non-crystalline In–Ga–Zn oxide with [In]:[Ga]:[Zn] = 1:1:2, Ga atom (neighbours O at 1.82, 1.85 and 1.86 Å; nearest metal Ga at 3.04 Å; 1.89 Å from the defect) with the most spin in its sphere at an O vacancy with one H 2.2 Å away (charge 0; as H on metal; the missing O was bonded to 2 Ga and 1 Zn; the metals nearest to the vacant site are Ga at 1.9 Å, Zn at 2.5 Å, Ga at 2.7 Å, Zn at 3.1 Å and Zn at 3.2 Å); HSE06 on r2SCAN geometries (remark: not checked against measurements; a learned potential made the glass; this method's Ga and In couplings were 30 to 70% too small in two measured radicals; the isotropic part lacks core polarization; this form is never the stable one in HSE06); isotropic ⁶⁹Ga hyperfine interaction A_iso 2113 MHz; ⁶⁹Ga hyperfine tensor eigenvalue closest to zero 2036 MHz; gallium-69 principal hyperfine parameter A of intermediate magnitude 2038 MHz; principal ⁶⁹Ga hyperfine coupling constant of largest magnitude 2266 MHz
α-Al2O3, platinum incorporated on the aluminum sublattice, charge 0, spin 1/2, about C1 symmetry, nucleus: O with 3 Al at 1.81 to 1.96 Å and 1 Pt at 2.19 Å, 2.19 Å from the atom with the most spin; PBEsol on HSE06 geometries; ¹⁷O Fermi contact term -90.0 MHz; anisotropic part b of the ¹⁷O hyperfine interaction (A∥ = a_iso + 2b) -27.0 MHz; ¹⁷O CQ 2.17 MHz; atomic spin population (Voronoi partitioning) 0.165 electrons
gaseous Co(MeCp)(C4H6), name: (butadiene)(methylcyclopentadienyl)cobalt; ωB97M-V//ωB97X-D3(BJ); Co 3d contribution to the orbital from which the electron is removed in vertical ionisation 84 %; C 2p contribution to the orbital from which the electron is removed in vertical ionisation 12 %; root-mean-square (RMS) radius of the orbital from which the electron is removed in vertical ionization 1.1 angstrom
nitrogen-vacancy–hydrogen complex near the interface of Al2SiO5-capped GaN(0001), 1.5 Å inside GaN from interface 1, Al2SiO5/GaN on the (0001) Ga face; DFT (r2SCAN) (remark: one site in one model; the passivant doesn't stay bonded at the defect; not checked against measurements); energy gain on capture of a free H atom (positive if bound) without change of the charge state 0 2.79 eV
anatase TiO2 [I41/amd], Sn on Ti's site, net spin 1 μB at charge +1 and 0 μB at charge 0; DD-r2SCAN (remark: the host also self-traps holes; such values missed their lab check); Franck-Condon photoionization energy for hole release from charge +1 2.16 eV
a-Ga2O3, Ga atom (bonded to 4 O; 3.07 Å from the defect) at an O vacancy (charge +2; the missing O was bonded to 3 Ga; nearest metals Ga at 1.6 Å, Ga at 2.1 Å, Ga at 2.2 Å, Ga at 3.1 Å and Ga at 3.3 Å); DFT (r2SCAN) (remark: such values missed their lab check; a learned potential made the glass; includes a lasting rearrangement of the glass; the sign means little, as η is near 1); ⁷¹Ga C_Q -14.4 MHz; quadrupolar asymmetry parameter ηQ 0.90
diamond-cubic Ge, lattice vacancy complexed with a substitutional antimony atom, at the measured lattice, charge -2, spin 1/2, about Cs symmetry, nucleus: Sb with 3 Ge at 2.64 to 2.65 Å, part of the defect, 3.37 Å from the atom with the most spin; PBEsol on HSE06 geometries (remark: probably depends on the cell's size); ¹²¹Sb quadrupolar coupling constant CQ 140 MHz; atomic spin population (Voronoi partitioning) 0.008 electrons
non-crystalline In–Ga–Zn oxide with [In]:[Ga]:[Zn] = 5:1:6, Zn atom (bonded to 4 O; to 5 O without the defect; 2.58 Å from the defect) at interstitial H (charge -1; as a hydroxyl; nearest metals Ga at 2.4 Å, In at 2.5 Å, Ga at 2.5 Å, Zn at 2.6 Å and Zn at 2.6 Å); DFT (r2SCAN) (remark: not checked against measurements; a learned potential made the glass; it may ionize in a larger cell; metals trap two of the electrons, and in HSE06 such forms are almost never as stable as charge +1; includes a lasting rearrangement of the glass; without the cell's charged background, about 0.2 eV higher per unit of positive charge; with the core hole its sign may differ); initial-state ΔBE(Zn 1s) vs. the Zn mean in the defect-free film -0.01 eV; change in the atom's initial-state Zn 1s binding energy on introducing the defect 0.37 eV
rutile GeO2 [P42/mnm], iridium incorporated on the germanium sublattice, charge 0, spin 1/2, about D2h symmetry, nucleus: Ge with 6 O at 1.86 to 1.91 Å, 3.46 Å from the atom with the most spin, mean of 4 alike; PBEsol on HSE06 geometries; CQ(⁷³Ge) 15.9 MHz; atomic spin population (Voronoi partitioning) 0.000 electrons
m-HfO2(001) on a-SiO2, interstitial H (charge +1; 1.7 Å into the amorphous SiO2 from the interface; nearest its centre are H at 0.0 Å, O at 1.0 Å and O at 1.8 Å) in a stack; PBEsol on HSE06 geometries (remark: atoms' shifts narrowly missed their lab check; one small model of the interface); defect-induced O 1s core-level binding-energy shift without final-state effects, for an individual atom 1.0 Å from the defect centre 2.29 eV; defect-induced O 1s core-level binding-energy shift without final-state effects, for an individual atom 1.8 Å from the defect centre 0.98 eV; defect-induced Si 2p core-level binding-energy shift without final-state effects, for an individual atom 2.3 Å from the defect centre 0.99 eV; defect-induced O 1s core-level binding-energy shift without final-state effects, for an individual atom 2.5 Å from the defect centre 0.52 eV; defect-induced ΔEB(Si 2p) (initial state, one atom 2.7 Å from the defect center, lower of 2 distinct values there) 0.54 eV; defect-induced Si 2p core-level binding energy shift (initial-state approximation, single atom at 2.7 Å from the defect centre, higher-valued of 2 groups there) 0.60 eV
gas-phase reaction MoH2Cp2 + Si(CH3)(OSiH3)3 → MoH2(CH3)Cp + Si(OSiH3)3(cyclo[CHCHCHCHCH]), second reactant: a molecular model of a methyl; surface modeled: a low-k organosilicate; transition-state theory with Eckart tunneling on PBE0-D3(BJ)//ωB97X-D3(BJ) (remark: not checked against measurements); log10 of the bimolecular rate constant in cm³/(molecule·s) at 100 °C (high-pressure limit) -61.4; log10 of the bimolecular rate constant in cm³/(molecule·s) at 200 °C (high-pressure limit) -51.9; log10 of the bimolecular rate constant in cm³/(molecule·s) at 300 °C (high-pressure limit) -45.7; log10 of the bimolecular rate constant in cm³/(molecule·s) at 400 °C (high-pressure limit) -41.4
hydroxylated bixbyite In2O3(111) surface with 3.4 bridging OH groups per nm², O atom (in C2H6InO3; bonded to H and O; donating an H bond to O) of the adsorbed product of the step O-InMe2* + O3 → O-InMe(CH2-OOOH)* (earlier: InMe3 binds at O-H and loses Me as CH4), coverage = 0.56/nm2; r2SCAN on r2SCAN+rVV10 geometries (remark: the product may have lower forms); ground-state Bader charge of O -0.65 e